Computed values

CsInTe2 (space group I4/mcm); r²SCAN+rVV10; crystal density: 5.38 g/cm3; energy relative to the most stable decomposition products: -73 meV/atom; energy of cohesion: 3.03 eV/atom
VBr3 (space group P6_3/mcm); r²SCAN+rVV10; crystal density: 4.33 g/cm3; energy of cohesion: 3.48 eV/atom [experimental value: VBr3 (R-3): density 4.2 g/cm³ (293 K, pyknometry), cohesive energy 3.36 eV per atom (heats of formation)]
Sc5As3P (space group P6_3/mcm); r2SCAN; crystal density: 4.67 g/cm3; energy relative to the most stable decomposition products: 162 meV/atom; energy of cohesion: 4.88 eV/atom; DOS(E_F): 0.69 per eV per atom
α-Rb2Te; r²SCAN+rVV10; crystal density: 3.68 g/cm3; energy relative to the most stable decomposition products: -153 meV/atom; energy of cohesion: 2.59 eV/atom [experimental value: Rb2Te (phase not stated): density 3.62 g/cm³ (pycnometric)]
paraelectric SbSI (space group Pnma); optB86b-vdW; crystal density: 5.02 g/cm3 [experimental value: density 5.33 g/cm³ (308 K, X-ray)]
Ca2Fe2IrO8 (space group C2); r2SCAN; crystal density: 5.27 g/cm3; energy relative to the most stable decomposition products: 40 meV/atom; energy of cohesion: 5.26 eV/atom
Ra2LuNbO6 (space group Fm-3m); r2SCAN; crystal density: 8.92 g/cm3; energy of cohesion: 6.41 eV/atom
KNaMnO2 (space group Cccm); r2SCAN; crystal density: 3.25 g/cm3; energy relative to the most stable decomposition products: 33 meV/atom; energy of cohesion: 3.80 eV/atom
MnCrVO6 (space group P42nm); r²SCAN+U; crystal density: 4.89 g/cm3
SnS (space group P6_3mc); r2SCAN; crystal density: 3.65 g/cm3; energy relative to the most stable decomposition products: 121 meV/atom [experimental value: SnS (orthorhombic, Pnma): density 5.08 g/cm³]
LaNiSiH (space group P4/nmm); r2SCAN; crystal density: 5.84 g/cm3; energy relative to the most stable decomposition products: -14 meV/atom; energy of cohesion: 4.67 eV/atom; DOS(E_F): 0.55 per eV per atom
BaFe2OS2 (space group Pmmn); r2SCAN; crystal density: 4.43 g/cm3; energy of cohesion: 4.85 eV/atom